Calculated properties

compound, space group, functional, average layer spacing d_avg [angstrom]
monoclinic ordered ZrSe1.5Te0.5, Cm, HSE06+D3, 6.501